Simulation summary

Q: What does PET-OMAD-S+D3(BJ) (machine-learned potential) give for Sr2TeH2 (I4/mmm)?
A: The Voigt–Reuss–Hill shear modulus is 40.42 GPa, the polycrystalline Young's modulus (Hill) is 90.79 GPa, the stiffness matrix element C11 is 144.1 GPa, the stiffness matrix element C12 is -8.11 GPa, the stiffness matrix element C13 is -9.95 GPa and the stiffness matrix element C33 is 129.7 GPa.

Q: What does DFT-HSE06 give for Ca3Al2Ge4 (C2/m)?
A: The calculated VBM–CBM gap is 0.00 eV.

Task: estimate the DFT-r2SCAN result for CuAgCdGeSe2Te2 (P1).
Answer: atomic volume 27.4 Å³ per atom

Task: estimate the DFT-r2SCAN result for the ZrNb4Mn5 (101) surface (P4/mmm) (9.0 Å thick).
Answer: net magnetic moment μ 0.50 μB/atom

Task: estimate the DFT-HSE06 result for Cu4Al4S4TeSe3 (Pm).
Answer: average distance between Te and its 4 nearest neighbours 2.499 angstrom and average distance between Se and its 4 nearest neighbours 2.466 angstrom

Q: What does DFT-r2SCAN give for the point defect Ga_In (q = 0) in InGa3P3Sb (Pm) (supercell size: 32 atoms)?
A: The calculated maximum bandgap in the neighbourhood of the Fermi energy is 0.241 eV and the calculated energy of the lowest unoccupied state relative to the highest occupied state is 0.241 eV.

Task: estimate the MN12-SX result for BaAgAuF12 (Pmm2).
Answer: calculated VBM–CBM gap 3.41 eV

Q: What does DFT-PBEsol give for the Nb4SnC2P (11-20) surface (P-6m2) (8.1 Å thick)?
A: The specific surface energy is 2.55 J m⁻².

Q: What does DFT-r2SCAN give for Sc2TiB6 (P6/mmm)?
A: The lattice parameter a is 5.375 angstrom, the unit cell dimension c is 3.419 angstrom, the ρ_calc is 3.934 g/cm3, the ⟨dNN⟩ is 2.002 angstrom and the minimum distance between any two atoms is 1.765 angstrom.

Task: estimate the DFT-r2SCAN result for the point defect W_In in delafossite copper indium oxide (R-3m) (1 out of 7).
Answer: lattice parameter a 3.323 angstrom, unit cell dimension c 17.25 angstrom, average nearest-neighbor distance at the 6-coordinate dopant site 2.117 angstrom and relative variation of the volume per atom -0.084 %

Q: What does HSE12s give for the AgHS (110) surface (Ama2) (4.3 Å thick)?
A: The calculated Eg (direct) is 3.764 eV.

Q: What does HSEsol give for the Hf2Mn3Ga (10-10) surface (P63/mmc) (4.2 Å thick)?
A: The density of states N(E) averaged over approximately EF ± 0.2 eV is 0.650 states/eV per atom, the spin polarization near EF is 9.00 % and the largest on-site spin moment is 4.312 Bohr magnetons.

Q: What does DFT-HSE06 give for NbAuAl (I4mm) (remark: doubtful: it includes the strain energy of another functional's geometry)?
A: The formation energy per atom is -0.34 eV/atom.

Task: estimate the DFT-r2SCAN result for the point defect P_Bi (6-fold site) in bismuth tetroxide (C2/c) (1 out of 12).
Answer: substitutional energy -2.36 eV

Q: What does DFT-r2SCAN give for Ca substituting for Ba in BaZn2 (Imma) (1 in 8)?
A: The lattice parameter a is 4.957 angstrom, the b lattice parameter is 8.033 angstrom, the unit cell dimension c is 7.574 angstrom, the average nearest-neighbor distance at the 16-coordinate dopant site is 3.509 angstrom and the relative variation of the volume per atom is -2.390 %.

Q: What does MACE-MPA-0+D3(BJ) (machine-learned potential) give for the InAl4PSb4 (100) surface (I-4) (9.6 Å thick)?
A: The specific surface energy is 0.92 J m⁻².

Q: What does PBEsol+DMFT give for FePt5 (C2/m)?
A: The maximum PM-phase persistent d-shell moment is 2.869 Bohr magnetons and the highest instantaneous on-site magnetic moment of the d electrons is 3.007 Bohr magnetons.

Q: What does DFT-r2SCAN give for CuAuInAlTe4 (I-4)?
A: The ρ_calc is 6.284 g/cm3, the ⟨dNN⟩ is 2.635 angstrom, the lattice parameter a is 6.227 angstrom, the unit cell dimension c is 12.44 angstrom, the average distance between Cu and its 4 nearest neighbours is 2.571 angstrom and the average distance between Au and its 4 nearest neighbours is 2.737 angstrom.

Q: What does DFT-HSE06 give for ordered CdS0.4Te0.6 (Imm2)?
A: The lattice parameter a is 4.442 angstrom, the b lattice parameter is 22.36 angstrom, the unit cell dimension c is 6.244 angstrom, the ρ_calc is 5.404 g/cm3, the ⟨dNN⟩ is 2.664 angstrom and the minimum distance between any two atoms is 2.562 angstrom.

Q: What does r²SCAN+rVV10 give for the InNiO3 (11-20) surface (R3c) (7.8 Å thick)?
A: The E_vac − E_VBM is 6.39 eV.

Q: What does DFT (LDA) give for Li substituting for Ga (site 2 of 2) in Ag12Ga3Sn (P4/mmm) (1 in 6) (remark: doubtful: it includes the strain energy of another functional's geometry)?
A: The substitutional energy is -0.60 eV.

Q: What does SevenNet-0 (machine-learned potential) give for SrMg2PtGa (I4mm)?
A: The Voigt–Reuss–Hill shear modulus is 11.50 GPa, the polycrystalline Young's modulus (Hill) is 31.48 GPa, the stiffness matrix element C11 is 53.63 GPa, the stiffness matrix element C12 is 27.76 GPa, the stiffness matrix element C13 is 35.68 GPa and the stiffness matrix element C33 is 56.02 GPa.

Task: estimate the B3LYP result for In substituting for Fe in LiSr2Fe2N3 (C2/c) (1 in 8).
Answer: calculated maximum bandgap in the neighbourhood of the Fermi energy 1.538 eV, calculated energy of the lowest unoccupied state relative to the highest occupied state 1.538 eV, net magnetic moment of the simulation cell (spin only) 3 Bohr magnetons and largest on-site spin moment 3.052 Bohr magnetons

Task: estimate the DFT-r2SCAN result for Ga2Al3P5 (R3m).
Answer: calculated Eg (direct) 2.406 eV

Q: What does r²SCAN+rVV10 give for the point defect Al_Pt in Ca2Pt3Sn (R-3m) (1 out of 12)?
A: The density of states N(E) averaged over approximately EF ± 0.4 eV is 0.433 states/eV per atom.

Task: estimate the DFT-r2SCAN result for Na2CoSnO4 (P2/m).
Answer: lattice parameter a 5.454 angstrom, b lattice parameter 3.116 angstrom and unit cell dimension c 5.662 angstrom

Task: estimate the DFT-HSE06 result for the SnTe3 (100) surface (P4/nmm) (4.4 Å thick) (remark: doubtful).
Answer: density of states N(E) averaged over approximately EF ± 0.2 eV 0.223 states/eV per atom

Q: What does DFT-r2SCAN give for Cu3AgZn2Si2Te8 (C2) (remark: doubtful: it includes the strain energy of another functional's geometry)?
A: The formation energy per atom is -0.22 eV/atom.

Task: estimate the MACE-MPA-0 (machine-learned potential) result for the point defect Zn_Al in ScCu4Al (F-43m) (1 out of 4).
Answer: substitutional energy 0.21 eV

Q: What does DFT-r2SCAN give for Nb3Mn8Si (P3m1) (remark: doubtful)?
A: The density of states N(E) averaged over approximately EF ± 0.4 eV is 0.916 states/eV per atom, the spin polarization near EF is -9.52 % and the largest on-site spin moment is 2.723 Bohr magnetons.

Q: What does N12-SX give for the ordered Sn0.25Si0.75 (010) surface (Imm2) (slab thickness 13.2 Å, H-passivated)?
A: The E_vac − E_VBM is 4.56 eV.

Q: What does HISS give for As substituting for Nb in Nb3Au (Pm-3n) (1 in 24)?
A: The density of states N(E) averaged over approximately EF ± 0.4 eV is 0.747 states/eV per atom.